DFT results

MgRuSn (Imma, No. 74) by r²SCAN => heat of formation -0.16 eV atom⁻¹